Simulation summary

At the r²SCAN level, LaS2SeYb (space group Cmc21, no. 36) shows a mean distance from Se to its 2 nearest neighbours of 2.824 Å. At the rev-vdW-DF2 level, V(Zr)⁰ (site 2 of 2) in AlGaZr6 (space group P-6m2, no. 187) (24-atom cell, from the pure elements) (remark: doubtful: it includes the strain energy of another functional's geometry) shows a defect formation energy of 1.9 eV. At the MACE-MPA-0 (machine-learned potential) level, Co7Cu4Ni (space group P3m1, no. 156) shows a shear modulus (Hill average) of 70.76 GPa, a Young's modulus (Hill average) of 186.2 GPa, an elastic constant C11 of 282.4 GPa, an elastic constant C12 of 143.2 GPa, an elastic constant C13 of 86.74 GPa and an elastic constant C33 of 316.3 GPa. According to r²SCAN, In substituting for Nb in Nb3Al2C (space group P4132) (1 in 12) has a lattice constant a of 7.121 Å, a mean distance from the doped site to its 2 nearest neighbours of 2.362 Å and a change in volume per atom of 1.117 %. According to r²SCAN, a (001) slab of Se3Sn2 (space group Pnma, no. 62) (21.4 Å film) has a mean distance to the nearest neighbour of 2.706 Å, a distance between the film's outermost nuclei of 21.21 Å and a shortest distance between two atoms of 2.662 Å. At the PBEsol level, a (010) slab of CaGa2Ge2Sr2 (space group Immm, no. 71) (11.6 Å film) shows a work function of 3.4 eV. According to PBEsol, a (010) slab of Au3Sn2 (space group Fdd2, no. 43) (7.0 Å film) has a work function of 4.5 eV. At the PBEsol+DMFT level, S(N) in CMoNTi (space group P63mc, no. 186) (1 in 8) shows a largest lasting moment of a d shell in the paramagnet of 0.233 μB and a largest instantaneous moment of a d shell of 1.735 μB. At the HSE06 level, the (110) surface of Mg2NiAg (space group Fm-3m) (11.1 Å film) shows a work function of 4.0 eV. At the MS0 level, a (100) slab of Cd2HgMg2Te5 (space group Imm2, no. 44) (6.9 Å film) (remark: doubtful: it includes the strain energy of another functional's geometry) shows a surface energy of 0.3 J/m². According to DD-r²SCANH, SrZrO3 (space group Pnma) has an onset of strong absorption (10 per μm) of 6.551 eV, a reflectance at 589 nm of 10.27 %, a refractive index at 589 nm of 1.943, an extinction coefficient at 589 nm of 0.000, a refractive index at 193 nm of 2.546 and an extinction coefficient at 193 nm of 0.089. At the OFR2 level, V(Au)⁰ (11-fold site) in AlAu5Mg (space group P4/mmm, no. 123) (28-atom cell) shows a density of states within about 0.4 eV of the Fermi level of 0.302 states/eV per atom. According to HSE06, V(Rh)⁰ in RhSi2Ti2 (space group P4/mbm, no. 127) (30-atom cell) has a density of states within about 0.4 eV of the Fermi level of 0.375 states/eV per atom. At the r²SCAN level, Cd(Ag) (site 1 of 2) in AgBa2 (space group P31m, no. 157) (1 in 9) shows a density of states within about 0.4 eV of the Fermi level of 1.152 states/eV per atom. According to PBEsol, a (010) slab of IrSnTe4 (space group C2/m, no. 12) (8.2 Å film) has a density of states within about 0.2 eV of the Fermi level of 0.568 states/eV per atom. At the PBEsol level, a (001) slab of VW (space group Imma, no. 74) (17.4 Å film) shows a density of states within about 0.2 eV of the Fermi level of 0.868 states/eV per atom.